{"compound": "wurtzite ZnO", "space_group": "P63mc", "system": "Cu on Zn's site next to N on O's site, charge -1, spin 1/2, about C3v symmetry, nucleus: Cu with 1 N at 1.87 Å and 3 O at 2.04 Å, part of the defect and with the most spin", "method": "PBEsol on HSE06 geometries", "remark": "not checked against measurements", "C_Q(⁶³Cu) [MHz]": -79.3}
{"compound": "bixbyite In2O3", "space_group": "Ia-3", "system": "N-N pair (N_{O}–N_{O}), charge +2, spin 1, about C2 symmetry, nucleus: In with 4 O at 2.10 to 2.14 Å and 2 N at 2.25 Å, 2.25 Å from the atom with the most spin", "method": "DD-PBE0 on HSE06 geometries", "e²Qq/h of ¹¹⁵In [MHz]": 203, "spin density integrated over the atom's Voronoi cell [electrons]": 0.018}